Calculated properties

- ordered GdPd$_2$Si$_{1.5}$Ge$_{0.5}$ (space group #38): HISS total magnetic moment per atom 1.43 Bohr magnetons per atom
- Zr4S7Se (space group Cm), sheet, 1 layer: rVV10 CBM effective mass 0.50 m₀
- TiRh6Al5 (space group Cmmm), (010) surface, 12.6 Å film: r²SCAN WF 4.96 eV
- GaFe$_6$ (0001) (space group #166), 11.4 Å film: PBEsol+DMFT highest long-lived on-site d-electron moment in the paramagnetic (PM) phase 2.729 μB, instantaneous d-shell moment (maximum over sites) 2.868 μB
- Zn$_2$Ag$_8$Sc, slab cut parallel to the (110) plane, about 8 Å thick (on the ordered crystal's own axes), with Cu for the outermost Ag: GGA-PBEsol D(E) averaged from about 0.2 eV below to about 0.2 eV above E$_F$ 0.454 states/eV per atom
- Pb$_3$ZnZr$_5$ (space group #193): LAK calculated band gap E$_g$ 0.00 eV
- Nb$_2$HfSi$_2$ (100) (space group #127), 3.4 Å film: HISS+SOC (remark: doubtful: it includes the strain energy of another functional's geometry) surface energy σ 3.08 J/m2
- Al$_6$RhNi$_2$Co$_2$Ru (space group #25): TM D(E) averaged from about 0.4 eV below to about 0.4 eV above E$_F$ 0.355 states/eV per atom, spin polarization near the Fermi level 8.39 %, max. atomic spin moment m$_s$ 0.746 μB
- Ni$_4$PdCo$_3$ (space group #160): GGA-PBEsol formation energy per atom 0.06 eV per atom
- MgSe (space group R3m), P substituting for Se (site 3 of 3), 1 in 12: LDA calculated width of the largest electronic gap close to E$_F$ 1.765 eV, calculated electronic gap between occupied and empty levels 0.000 eV [expt.: undoped MgSe (zinc blende, F-43m): band gap 4.05 eV (300 K)]
- MgCaBa$_6$, slab cut parallel to the (100) plane, about 10 Å thick ({110} on the underlying tetragonal axes), with Eu for the outermost Ca: GGA-PBEsol total magnetic moment per atom 0.69 Bohr magnetons per atom
- L10 IrTa (110), 8.1 Å film: r²SCAN surface energy σ 3.18 J/m2
- Ga$_2$MgSe$_4$ (space group #111): HSE formation energy per atom -0.91 eV per atom
- RhIr$_3$ (space group #139): HSE D(E) averaged from about 0.2 eV below to about 0.2 eV above E$_F$ 0.775 states/eV per atom
- CuRu$_4$Ti$_5$ (101) (space group #83), 11.1 Å film: r²SCAN WF 3.48 eV
- tetragonal CdCu$_2$GeSe$_4$, $\mathrm{As_{Ge}}$, 1 in 5: GGA-PBEsol (remark: doubtful: the moment doesn't fit the electron count, so bands are partly filled on this k-mesh) total magnetic moment per cell 0.888 μB, max. atomic spin moment m$_s$ 0.077 μB